- Rh thermal ALD on Rh(100) with Rh(acac)(CO)$_2$ as the precursor and HCOOH as the co-reactant, doses: 10 Pa for 2 s then 100 Pa for 10 s, with 5 s purges, acac: acetylacetonate: a mean-field microkinetic model on optB88-vdW//rev-vdW-DF2 (worse than guessing on published processes) (remark: this model missed its lab check; the model has no sink for the precursor's carbon, so any that stays limits growth; saturation is unsure, as dense layers rebuild the surface; self-limited growth) net Rh gain per ALD cycle at a substrate temperature of 400 °C 4.0 atoms/nm²